Computed values

| Formula | Space group | Case | Functional | Result | experiment |
|---|---|---|---|---|---|
| cadmium tin iodide (CdSnI$_{4}$) | Pmma | - | r²SCAN | electron effective mass 0.26 m_0 | - |
| NaBeAs | P4/nmm | - | HSE06 | calculated VBM–CBM gap 1.96 eV | - |
| cadmium mercury thiocyanate | I222 | - | r²SCAN | density ρ 2.90 g/cc; cohesive energy 4.31 eV/atom | HgCd(SCN)4 (I-4): density = 3.3 g/cm³ (single crystal, measured density) |
| AgNbO3 | Ima2 | - | r2SCAN, averaged at 300 K | ⟨m$_{h}$*⟩ 4.39 m_0 | - |
| bismuth oxyselenide | I4/mmm | - | r2SCAN, of the electrons alone, at long wavelengths | index of refraction (n) 3.311; birefringence δ 0.414 | - |
| lanthanum scandium bismuth telluride (La$_{2}$ScBi$_{3}$Te$_{2}$) | I4/mmm | - | phonons alone in PBEsol, at 300 K | electron mean free path at 300 K 16.9 nm | - |
| B2 TiRu | Pm-3m | - | phonons alone in r2SCAN, at 300 K | r2SCAN electron mean free path at 300 K 37.7 nm | - |
| CeCd(PO$_{4}$)$_{2}$ | I$\bar{4}$m2 | - | r2SCAN+rVV10 | density ρ 5.05 g/cc; energy above the lowest-energy combination of other phases -39 meV atom⁻¹; cohesive energy 5.66 eV/atom | - |
| α-platinum dioxide | P$\bar{3}$m1 | - | r2SCAN+rVV10 | formation energy -0.60 eV/atom | PtO2 (phase not stated): formation enthalpy = -133.3 kJ/mol, or -0.4605 eV/atom |
| yttrium scandium lead carbide (Y$_{2}$Sc$_{2}$Pb$_{2}$C) | I4/mmm | species: O2 | r²SCAN | exothermicity of the O$_{2}$ uptake reaction 10.91 eV per molecule; first-step O$_{2}$ uptake by mass 6.9 % | - |
| Cs$_{3}$Mn$_{2}$GeCl$_{9}$ | Amm2 | - | r2SCAN+rVV10 | electron effective mass 0.64 m_0 | - |
| rubidium zirconium tin telluride (Rb$_{2}$ZrSnTe$_{4}$) | C2/c | - | derived from perturbation theory for the dielectric response (r2SCAN) | max. principal BEC of Zr 6.86 e; greatest of the three principal refractive indices 3.15 | - |